Computed values

ωB97M-V//ωB97X-D3(BJ) gives the gas-phase dissociation SiCl2BrI⁻ → SiCl2I⁻ + Br (remark: not checked against measurements) a dissociation energy at 0 K of 1.95 eV.